Task: estimate the r2SCAN result for F_As in c-boron monoarsenide.
Answer: net atomic charge of F from Bader analysis, defect charge state +1 -0.88 e, net atomic charge of F from Bader analysis, defect charge state 0 -0.90 e and net atomic charge of F from Bader analysis, defect charge state -1 -0.91 e

Task: estimate the r²SCAN+rVV10 result for a C atom (bonded to 2 H, N and C; one of 2 alike) of intact adsorbed SiH3(NEt2) on (111)-oriented CoSi2 with a bare surface ending in the atomic planes Si, Co, Si (θ = 0.91 nm⁻²) (remark: at best metastable, as a reacted form is lower).
Answer: interatomic distance between bonded C and H atoms 1.09 Å, interatomic distance between bonded C and N atoms 1.51 Å, bond length d(C-C) 1.52 Å and z − z(top heavy atom of the adsorbate-free surface) 2.5 Å

Q: What does LAK give for Hf-site Al in the TiN(111)/o-phase Hf0.5Zr0.5O2/TiN(111) capacitor enriched in O by 5.6 atoms/nm² (6.3×10¹³ defects/cm² in orthorhombic Hf0.5Zr0.5O2, on a site with 7 O neighbors, 7.8 Å from the electrode's surface plane at interface 1) (remark: one site in one model)?
A: The number of electrons transferred from the defect to the electrode (Bader) is -0.37 and the Q_Bader(Al) is 2.60 e.

Q: What does ωB97X-D3(BJ) give for gaseous GeH2(OH2)⁻ (doublet, in loosely held pieces, anion of: aquadihydridogermanium)?
A: The zero point energy (ZPE) is 0.942 eV, the min. harmonic vib. freq. is 91 cm⁻¹ and the highest harmonic frequency is 3801 cm⁻¹.